Computed values

At the PET-OMat-S (machine-learned potential) level, Ni3Co7 (space group C2/m) (remark: without LO-TO splitting) shows a highest zone-center phonon frequency of 257 cm⁻¹.

At the r²SCAN level, Al₄InAs₄Sb (space group I4̄m2, #119) shows an elastic constant C13 of 50.23 GPa, an elastic constant C33 of 101.1 GPa, an elastic constant C44 of 48.76 GPa, a Poisson's ratio (Hill average) of 0.263, a Vickers hardness (empirical estimate) of 5.764 GPa and a longitudinal speed of sound in a polycrystal of 5.281 km/s.

At the LDA (VWN) level, Mg₂SrBaSi₂ (space group P4mm, #99) (-3.6% [100] uniaxial strain) shows a density of states within about 0.2 eV of the Fermi level of 0.116 states/eV per atom.

According to HSE06+D3(BJ), C8H12 (space group C2/c) (at 2 GPa) has a calculated band gap of 7.32 eV.